Computed values

AgInSe2 in #84, +1% [100] uniaxial strain, lateral dimensions fixed; HLE17; directionally averaged hole effective mass (harmonic mean): 1.734 m_0
hexagonal WO3 in P6/mmm, +3.38% shear strain between [1-100] and [0001]; HSE06 (remark: doubtful); directionally averaged hole effective mass (harmonic mean): 1.736 m_0
MnPtO4 in #12; vdW-DF2 (remark: doubtful); directionally averaged hole effective mass (harmonic mean): 1.112 m_0
BeAg2GeS4 in I-42m; LDA (remark: doubtful); directionally averaged hole effective mass (harmonic mean): 0.313 m_0
Au2GeSe3 in #36, under biaxial strain of +1.5% in the (100) plane, other dimensions fixed; rev-vdW-DF2; directionally averaged hole effective mass (harmonic mean): 0.946 m_0; strain-induced change in total energy: 1.999 meV per atom; average in-plane normal stress (+ tensile, − compressive): 0.896 GPa
CdS in #166; TASK; directionally averaged hole effective mass (harmonic mean): 1.370 m_0; vs experimental value: CdS (wurtzite, zincblende): hole mass = 0.8 m_e (300 K)
Ga2TaSbO8 in #65; mBJ; directionally averaged hole effective mass (harmonic mean): 1.944 m_0
C6H12Te2 in P-1, on the lattice of C6H12Se2; r2SCAN (remark: doubtful); directionally averaged hole effective mass (harmonic mean): 2.960 m_0
CsBrCl2 in #194, under biaxial strain of +3% in the (0001) plane, other dimensions fixed; GLLB-SC (remark: doubtful); directionally averaged hole effective mass (harmonic mean): 3.214 m_0
ScGaCl6 in C2; r2SCAN; directionally averaged hole effective mass (harmonic mean): 1.835 m_0
Sn2SeTe in Cm, +1% uniaxial strain along [100]; r²SCAN+rVV10; directionally averaged hole effective mass (harmonic mean): 0.175 m_0; strain-induced change in total energy: 0.446 meV per atom; uniaxial stress (tension positive): 0.497 GPa
La2Hf2O5Se2 in #139, under biaxial strain of +1.5% in the (001) plane, other dimensions fixed; r2SCAN; directionally averaged hole effective mass (harmonic mean): 0.618 m_0; average in-plane normal stress (+ tensile, − compressive): 4.273 GPa
S in #14, under biaxial strain of +2% in the (010) plane, other dimensions fixed; rev-vdW-DF2 (remark: doubtful); directionally averaged hole effective mass (harmonic mean): 1.622 m_0
C7H5ClO2 in #4; MS-PBEl (remark: doubtful); directionally averaged hole effective mass (harmonic mean): 3.518 m_0
C10H12As2 in P-1; MS-PBEl (remark: doubtful); directionally averaged hole effective mass (harmonic mean): 4.042 m_0
HfZrMo4O16 in C2, +1% biaxial strain in the (001) plane; PBEsol (remark: doubtful); directionally averaged hole effective mass (harmonic mean): 2.109 m_0
CsMg3ZnSbAs2 in #25; r2SCAN; directionally averaged hole effective mass (harmonic mean): 0.360 m_0
ordered Rb0.5Na0.5ScS2 in #187; TM; directionally averaged hole effective mass (harmonic mean): 0.595 m_0
C12H18As2O5 in #1, P = 1.5 GPa; rVV10; directionally averaged hole effective mass (harmonic mean): 0.551 m_0
InBPAs in Pmn21; r2SCAN; directionally averaged hole effective mass (harmonic mean): 0.203 m_0
tetragonal SrZrO3 in #140, P = 6 GPa; TASK (remark: doubtful); directionally averaged hole effective mass (harmonic mean): 0.802 m_0
InGaS3 in #36, (010)-plane biaxial strain: -2.4%; rev-vdW-DF2; directionally averaged hole effective mass (harmonic mean): 0.803 m_0; strain-induced change in total energy: 10.77 meV per atom; average in-plane normal stress (+ tensile, − compressive): -3.157 GPa
C7H8N4Te in P21, -3% biaxial strain in the (010) plane, other dimensions held; HISS (remark: doubtful); directionally averaged hole effective mass (harmonic mean): 6.983 m_0
GaB2P3 in #44; r2SCAN; directionally averaged hole effective mass (harmonic mean): 0.272 m_0